Within LDA (VWN), substitutional Pb on the Mo site in Al1 Mo1 Pd6 [P4/mmm] (1 out of 4) is found to have a D(E) averaged from about 0.4 eV below to about 0.4 eV above E_F of 0.657 states/eV per atom, a total spin magnetic moment of the cell of 0.002 μB and a maximum local spin moment of 0.001 μB.
the I1 O5 Sr2 (001) surface [C2] (thickness t = 16.9 Å) was studied in BEEF-vdW, where its calculated bandgap energy equals 0.00 eV.
Substitutional Bi on the Si site (4-fold site) in Pd4 Si3 Sr2 Zn1 [P-4m2] (1 out of 12) was studied in r2SCAN+rVV10, where its substitution energy equals 0.25 eV.
A neutral Se vacancy in La3PSe2 [P-3m1] (24-atom cell, from the pure elements) was studied in r2SCAN, where its E_f equals 5.04 eV.
ordered Ga0.75Al0.25As [Amm2] was studied in mBJ, where its calculated bandgap energy equals 1.68 eV. Experimentally, Ga0.75Al0.25As (alloy, F-43m) has a band gap of 1.81 eV (film, 300 K, direct, reflectivity).
Al3 Cu2 Ga3 La2 [C2] was studied in r2SCAN+D3(BJ)-ATM+SOC, where its formation enthalpy equals -0.60 eV per atom.
Within rMGGAC, Ba1 La1 N1 O1 [R3m] is found to have a calculated largest E_g near the Fermi energy of 1.358 eV and a calculated electronic gap between occupied and empty levels of 1.358 eV.
Within HSE06, substitutional Sb on the Te site (site 1 of 2) in In1 Sc1 Te2 [R3m] (1 out of 14) is found to have a substitution energy of 1.37 eV.
Within TASK, In substituting for Pb (site 1 of 2) in NaScPb2O6 [R3] (1 in 6) is found to have a total spin magnetic moment of the cell of 1 μB and a maximum local spin moment of 0.285 μB.
the K1 Rb1 S4 Sb2 (100) surface [C2] (thickness t = 15.2 Å) was studied in HSE06, where its calculated bandgap energy equals 2.49 eV.
Within SOGGA11, P substituting for O (4-fold site) in Ca2SnO4 [Pbam] (1 in 16) is found to have a total spin magnetic moment of the cell of 1 μB and a maximum local spin moment of 0.309 μB.
Substitutional La on the Pr site in rock salt praseodymium monoxide (1 out of 16) was studied in PBEsol, where its lattice parameter a equals 4.924 Å, its doped-site bond distance d_avg, averaged over the 6 nearest neighbours equals 2.510 Å and its relative change in volume per atom equals 0.778 %.